Computed values

PBEsol on HSE06 geometries run on 4H-SiC, tantalum replacing silicon (Ta_Si), 4H polytype, charge 0, spin 1/2, on the quasi-cubic site of Si, about C1 symmetry, nucleus: Si with 4 C at 1.85 to 1.89 Å, 3.15 Å from the atom with the most spin, mean of 2 alike (remark: not fully relaxed; the isotropic part lacks core polarization) finished: Fermi-contact hyperfine coupling a for silicon-29 = -68.4 MHz, axial spin-dipolar term b of the ²⁹Si A-tensor (A∥ = a_iso + 2b) = -2.49 MHz
PBEsol on HSE06 geometries run on diamond cubic Si [Fd-3m], gallium–platinum complex (Ga_Si–Pt_Si), charge 0, spin 1/2, about Cs symmetry, nucleus: Si with 1 Pt at 2.33 Å and 3 Si at 2.35 to 2.39 Å, 2.33 Å from the atom with the most spin, mean of 2 alike (remark: the isotropic part lacks core polarization) finished: Fermi-contact hyperfine coupling a for silicon-29 = -17.1 MHz, axial spin-dipolar term b of the ²⁹Si A-tensor (A∥ = a_iso + 2b) = -5.15 MHz